Computed values

compound; symmetry; system; theory; remark; result
Ru; P63/mmc, hexagonal; random distribution of Mg on the Ru sublattice, 3.1 for every 100 atomic sites of the perfect crystal; DFT-PBEsol; -; "d_min(Mg–Mg) 2.67 Å; d_min(Mg–Ru) 2.65 Å; d_min(Ru–Ru) 2.54 Å"
CZr; Fm-3m, cubic; Mg incorporated on the Zr sublattice (MgZr), rich limits from the elemental reference phases or the onset of spontaneous vacancy formation, neglecting secondary compound phases; DFT-r2SCAN; not checked against measurements; "solution energy of Mg under Zr-rich conditions, relative to bulk Mg 3.64 eV; solution energy of Mg under C-rich conditions, relative to bulk Mg 2.50 eV"